GW (G0W0@LDA) predicts that AgH [P6_3mc] has a computed minimum direct band gap of 2.631 eV.